Calculated properties

- cubic Ge2Ho2O7 (No. 227): HSE (remark: 4f levels left out) theoretical band gap 5.3 eV
- BiSbOS2 (P4/nmm): HSE theoretical band gap 0.5 eV